Q: What does r²SCAN+rVV10//rev-vdW-DF2 give for niobium pentaiodide [#2] (remark: not checked against measurements; has imaginary modes)?
A: The harmonic formation enthalpy at 298 K relative to solid Nb and gaseous I2 at 1 bar is -0.844 eV/atom.

Task: estimate the RPBE//rev-vdW-DF2 result for Ti$_{5}$Si$_{4}$ [#92].
Answer: Δ$_{f}$H at T = 298 K within the harmonic approximation -0.768 eV/atom

Q: What does RPBE//rev-vdW-DF2 give for niobium pentabromide [#62] (remark: not checked against measurements)?
A: The harmonic formation enthalpy at 298 K relative to solid Nb and gaseous Br$_{2}$ at 1 bar is -0.843 eV/atom.

Task: estimate the optB88-vdW//rev-vdW-DF2 result for heptascandium decachloride [#12] (remark: not checked against measurements; has imaginary modes; open d shells are described poorly without a U).
Answer: harmonic formation enthalpy at 298 K relative to solid Sc and gaseous Cl$_{2}$ at 1 bar -1.943 eV/atom

Q: What does r²SCAN+rVV10//rev-vdW-DF2 give for fluorite-type platinum dialuminide?
A: The Δ$_{f}$H at T = 298 K within the harmonic approximation is -0.931 eV/atom.

Task: estimate the optB88-vdW//rev-vdW-DF2 result for Zr$_{2}$Al$_{3}$ [#43].
Answer: Δ$_{f}$H at T = 298 K within the harmonic approximation -0.524 eV/atom

Task: estimate the r²SCAN+rVV10//rev-vdW-DF2 result for niobium tetraiodide [#36] (remark: not checked against measurements).
Answer: harmonic formation enthalpy at 298 K relative to solid Nb and gaseous I2 at 1 bar -0.880 eV/atom

Task: estimate the r²SCAN+rVV10//rev-vdW-DF2 result for Nb$_{3}$Si$_{2}$ [#127].
Answer: Δ$_{f}$H at T = 298 K within the harmonic approximation -0.719 eV/atom

Task: estimate the rev-vdW-DF2 result for zinc bromide [#142] (remark: not checked against measurements).
Answer: harmonic formation enthalpy at 298 K relative to solid Zn and gaseous Br$_{2}$ at 1 bar -1.075 eV/atom

Task: estimate the optB88-vdW//rev-vdW-DF2 result for γ-MoC [P-6m2] (remark: not checked against measurements).
Answer: Δ$_{f}$H at T = 298 K within the harmonic approximation -0.193 eV/atom

Q: What does rev-vdW-DF2 give for RuAl6 [Cmcm] (remark: has imaginary modes)?
A: The Δ$_{f}$H at T = 298 K within the harmonic approximation is -0.315 eV/atom.

Q: What does r²SCAN+rVV10//rev-vdW-DF2 give for ε-titanium monoxide (remark: not checked against measurements)?
A: The harmonic formation enthalpy at 298 K relative to solid Ti and gaseous O$_{2}$ at 1 bar is -2.871 eV/atom.

Task: estimate the r²SCAN+rVV10//rev-vdW-DF2 result for rutile rhodium dioxide (remark: not checked against measurements; open d shells are described poorly without a U).
Answer: harmonic formation enthalpy at 298 K relative to solid Rh and gaseous O$_{2}$ at 1 bar -0.993 eV/atom

Task: estimate the rev-vdW-DF2 result for Cu5Zn8 [I-43m] (remark: not checked against measurements).
Answer: Δ$_{f}$H at T = 298 K within the harmonic approximation -0.105 eV/atom

Task: estimate the rev-vdW-DF2 result for δ-Pd$_{2}$Al$_{3}$ [#164] (remark: counts from a falsely ferromagnetic state of an element).
Answer: Δ$_{f}$H at T = 298 K within the harmonic approximation -0.772 eV/atom

Q: What does rev-vdW-DF2 give for alpha2-trititanium aluminide?
A: The Δ$_{f}$H at T = 298 K within the harmonic approximation is -0.282 eV/atom.

Task: estimate the RPBE//rev-vdW-DF2 result for titanium phosphide [#194] (remark: not checked against measurements).
Answer: Δ$_{f}$H at T = 298 K, harmonic, referenced to Ti(s) + black P -1.183 eV/atom

Q: What does r²SCAN+rVV10//rev-vdW-DF2 give for pentascandium octachloride [#12] (remark: not checked against measurements; has imaginary modes; open d shells are described poorly without a U; counts from a magnetic state of an element, which rev-vdW-DF2 finds nonmagnetic)?
A: The harmonic formation enthalpy at 298 K relative to solid Sc and gaseous Cl$_{2}$ at 1 bar is -2.118 eV/atom.

Q: What does rev-vdW-DF2 give for β-ditantalum hydride [#21] (remark: not checked against measurements)?
A: The harmonic formation enthalpy at 298 K relative to solid Ta and gaseous H$_{2}$ at 1 bar is -0.130 eV/atom.

Task: estimate the optB88-vdW//rev-vdW-DF2 result for Ir$_{3}$Si$_{4}$ [#62].
Answer: Δ$_{f}$H at T = 298 K within the harmonic approximation -0.568 eV/atom

Q: What does RPBE//rev-vdW-DF2 give for Ru$_{2}$B$_{3}$ [#194] (remark: not checked against measurements)?
A: The Δ$_{f}$H at T = 298 K within the harmonic approximation is -0.342 eV/atom.

Q: What does r²SCAN+rVV10//rev-vdW-DF2 give for zirconium tetrabromide [#13] (remark: not checked against measurements; has imaginary modes)?
A: The harmonic formation enthalpy at 298 K relative to solid Zr and gaseous Br$_{2}$ at 1 bar is -1.819 eV/atom.

Task: estimate the r²SCAN+rVV10//rev-vdW-DF2 result for antifluorite dirhodium phosphide (remark: not checked against measurements).
Answer: Δ$_{f}$H at T = 298 K, harmonic, referenced to Rh(s) + black P -0.836 eV/atom

Q: What does optB88-vdW//rev-vdW-DF2 give for Rh$_{5}$Si$_{3}$ [#55]?
A: The Δ$_{f}$H at T = 298 K within the harmonic approximation is -0.659 eV/atom.

Task: estimate the r²SCAN+rVV10//rev-vdW-DF2 result for MoF6 [Pnma] (remark: not checked against measurements; has imaginary modes).
Answer: harmonic formation enthalpy at 298 K relative to solid Mo and gaseous F$_{2}$ at 1 bar -2.686 eV/atom

Task: estimate the r²SCAN+rVV10//rev-vdW-DF2 result for dinickel silicide [#62].
Answer: Δ$_{f}$H at T = 298 K within the harmonic approximation -0.538 eV/atom

Task: estimate the rev-vdW-DF2 result for L12 NbZn3 [Pm-3m] (remark: not checked against measurements).
Answer: Δ$_{f}$H at T = 298 K within the harmonic approximation -0.165 eV/atom

Q: What does optB88-vdW//rev-vdW-DF2 give for Ta$_{3}$B$_{2}$ [#127] (remark: not checked against measurements)?
A: The Δ$_{f}$H at T = 298 K within the harmonic approximation is -0.652 eV/atom.

Q: What does optB88-vdW//rev-vdW-DF2 give for RuB2 [Pmmn] (remark: not checked against measurements; has imaginary modes)?
A: The Δ$_{f}$H at T = 298 K within the harmonic approximation is -0.258 eV/atom.

Task: estimate the rev-vdW-DF2 result for hexagonal ditantalum nitride [#162] (remark: not checked against measurements).
Answer: harmonic formation enthalpy at 298 K relative to solid Ta and gaseous N$_{2}$ at 1 bar -1.010 eV/atom

Task: estimate the RPBE//rev-vdW-DF2 result for Pd$_{2}$Zn [#62] (remark: not checked against measurements; counts from a falsely ferromagnetic state of an element).
Answer: Δ$_{f}$H at T = 298 K within the harmonic approximation -0.449 eV/atom

Q: What does optB88-vdW//rev-vdW-DF2 give for hexagonal Laves phase HfAl$_{2}$?
A: The Δ$_{f}$H at T = 298 K within the harmonic approximation is -0.429 eV/atom.